formula  space group  case  functional  remark  result
Sc5HfMn4 intermetallic  P4/mmm, no. 123  -  AM05  -  net spin moment 1.18 Bohr magnetons per atom
cadmium mercury selenide (Cd2HgSe3)  Imm2, no. 44  -  r²SCAN  -  crystal density 6.276 g/cm³; nearest-neighbor distance averaged over all atoms 2.663 Å; lattice parameter a 4.361 Å; length of lattice vector b 13.06 Å; unit-cell edge length c 6.151 Å; avg. NN distance at the Se site (4 neighbors) 2.667 Å
CuSr2O2I  R-3m, no. 166  -0.8% (0001) biaxial strain  WC  -  strain-induced change in total energy 0.958 meV atom⁻¹; average of the two in-plane principal stresses (tension taken as positive) -0.834 GPa
thallium calcium manganese telluride (Tl2CaMn2Te4)  C2/m, no. 12  -  r²SCAN  -  conduction-band effective mass 0.74 mₑ
TiNiCu2 intermetallic  P2_1/m, no. 11  (001) plane strained biaxially by +1%, remaining dimensions unchanged  r²SCAN  -  nearest-neighbor distance averaged over all atoms 2.474 Å; d_min(Ni–first shell) 2.419 Å; first-shell Ni bond distance (max.) 2.854 Å
C8H6I4  P-1, no. 2  -  rVV10  without LO-TO splitting  top zone-centre optical mode 3094 cm-1
vanadium cobalt germanide (VCoGe2)  P4/nmm, no. 129  -  GGA-PBEsol  -  E_form -0.24 eV per atom
Co7Ga3 intermetallic  C2/m, no. 12  -  HSE  -  computed energy gap 0.00 eV